Task: estimate the r2SCAN+rVV10 result for a freestanding sheet of Sn3TaSe8 in P2/m, monoclinic (layer number N = 1).
Answer: DOS within ~0.2 eV of E_F 0.144 states/eV per atom

Q: What does LDA give for the NiCoGeSi (010) surface in Pmc2_1, orthorhombic (11.6 Å slab)?
A: The DOS within ~0.2 eV of E_F is 0.366 states/eV per atom.

Task: estimate the PBEsol result for the FeZr2 (101) surface in I4/mcm, tetragonal (8.3 Å slab).
Answer: DOS within ~0.2 eV of E_F 1.260 states/eV per atom

Task: estimate the PBEsol result for the (11-20) surface of TiNbCN in R3m (7.6 Å film) (remark: doubtful).
Answer: DOS within ~0.2 eV of E_F 0.439 states/eV per atom

Task: estimate the LDA result for the Al2Li3 (0001) surface in R-3m, rhombohedral (14.1 Å slab).
Answer: DOS within ~0.2 eV of E_F 0.472 states/eV per atom

Task: estimate the vdW-DF-C09 result for CdSnP2 (cadmium tin phosphide) in R3m, rhombohedral.
Answer: DOS within ~0.2 eV of E_F 0.132 states/eV per atom

Task: estimate the LDA result for the (100) surface of Zr2N in P42/mnm (8.1 Å film).
Answer: DOS within ~0.2 eV of E_F 1.040 states/eV per atom

Task: estimate the PBE result for a (100) film of Nb2Mo3 (about 13 Å thick ({211} on the underlying cubic axes), with Re for the outermost Mo).
Answer: DOS within ~0.2 eV of E_F 0.732 states/eV per atom

Task: estimate the LDA result for the CdAu2Ca (110) surface in Fm-3m, cubic (9.7 Å slab) (remark: doubtful).
Answer: DOS within ~0.2 eV of E_F 0.487 states/eV per atom

Q: What does PBE give for a (100) film of HfTiGeSi3 (about 9 Å thick (on the ordered crystal's own axes), with Pt for the outermost Ge)?
A: The DOS within ~0.2 eV of E_F is 0.557 states/eV per atom.

Q: What does PBEsol give for the (101) surface of Pt2Si in I4/mmm (13.1 Å film)?
A: The DOS within ~0.2 eV of E_F is 0.268 states/eV per atom.

Q: What does PBE give for PtCoGeSi in Pmn2_1, orthorhombic?
A: The DOS within ~0.2 eV of E_F is 0.219 states/eV per atom.

Task: estimate the optB86b-vdW result for Mn3Fe4 in R-3m.
Answer: DOS within ~0.2 eV of E_F 1.157 states/eV per atom, degree of spin polarisation around E_F 40.83 % and largest local magnetic moment (spin contribution) 1.955 μB

Task: estimate the PBE+D3(BJ) result for a freestanding sheet of TiSSe in P3m1, trigonal (3 monolayers).
Answer: DOS within ~0.2 eV of E_F 0.239 states/eV per atom

Q: What does LDA give for a freestanding sheet of TiSTe in P3m1, trigonal (3 monolayers)?
A: The DOS within ~0.2 eV of E_F is 0.450 states/eV per atom.

Q: What does PBE give for the ordered Hf0.5Zr0.5N (001) surface in I4_1/amd, tetragonal (6.8 Å slab)?
A: The DOS within ~0.2 eV of E_F is 0.376 states/eV per atom.

Task: estimate the PBEsol result for the (11-20) surface of HfZr in P-6m2 (9.5 Å film) (remark: doubtful).
Answer: DOS within ~0.2 eV of E_F 0.902 states/eV per atom

Task: estimate the PBE result for a (110)-oriented surface of LaSb2 (lanthanum diantimonide) in Cmce, orthorhombic (4.5 Å slab) (remark: doubtful).
Answer: DOS within ~0.2 eV of E_F 0.260 states/eV per atom

Task: estimate the PBEsol result for the (010) surface of HfIn in Pnma (8.2 Å film).
Answer: DOS within ~0.2 eV of E_F 1.051 states/eV per atom

Task: estimate the PBEsol result for SnMnCu2 in Ama2, orthorhombic (remark: not the ground state).
Answer: DOS within ~0.2 eV of E_F 0.677 states/eV per atom, degree of spin polarisation around E_F -25.60 % and largest local magnetic moment (spin contribution) 2.473 μB
Experimentally, SnMnCu2 (Heusler, Fm-3m) has an ordered moment of 4.1 μB (for Mn).

Q: What does PBE give for the (100) surface of Zr3Si2 in P4/mbm (3.6 Å film)?
A: The DOS within ~0.2 eV of E_F is 1.226 states/eV per atom.

Task: estimate the r2SCAN result for TaN in P-6m2.
Answer: DOS within ~0.2 eV of E_F 0.028 states/eV per atom

Task: estimate the LDA result for rocksalt lanthanum monotelluride.
Answer: DOS within ~0.2 eV of E_F 0.745 states/eV per atom and avg. Fermi velocity v_F 5.977 10⁵ m/s

Q: What does LDA give for the Mo2WC3 (11-20) surface in P-6m2, hexagonal (5.8 Å slab)?
A: The DOS within ~0.2 eV of E_F is 0.572 states/eV per atom.

Task: estimate the LDA result for Ti2CuAl in Pmmm.
Answer: DOS within ~0.2 eV of E_F 0.999 states/eV per atom and avg. Fermi velocity v_F 3.056 10⁵ m/s

Q: What does PBE give for the MoTiP2 (010) surface in Imm2, orthorhombic (8.3 Å slab)?
A: The DOS within ~0.2 eV of E_F is 0.680 states/eV per atom.

Task: estimate the LDA result for a (11-20)-oriented surface of CoAl (cobalt aluminide) in P-6m2, hexagonal (5.4 Å slab).
Answer: DOS within ~0.2 eV of E_F 0.980 states/eV per atom and largest local magnetic moment (spin contribution) 0.865 μB

Task: estimate the PBEsol result for a (100) surface slab of SnP (tin monophosphide) (ca. 12 Å thick, outermost tin exchanged for aluminum) (remark: doubtful).
Answer: DOS within ~0.2 eV of E_F 0.336 states/eV per atom

Task: estimate the PBE result for the Bi2In2Ni3 (001) surface in C2/m, monoclinic (15.6 Å slab).
Answer: DOS within ~0.2 eV of E_F 0.637 states/eV per atom

Task: estimate the WC result for the ordered NbAs0.5P0.5 (100) surface in Imm2, orthorhombic (8.5 Å slab).
Answer: DOS within ~0.2 eV of E_F 0.706 states/eV per atom

Task: estimate the WC result for the CuMnAl2 (110) surface in P4/mmm, tetragonal (7.9 Å slab).
Answer: DOS within ~0.2 eV of E_F 0.569 states/eV per atom, degree of spin polarisation around E_F -2.08 % and largest local magnetic moment (spin contribution) 2.704 μB

Q: What does PBE give for the TiZrGeSi3 (100) surface in C2, monoclinic (8.7 Å slab)?
A: The DOS within ~0.2 eV of E_F is 0.464 states/eV per atom.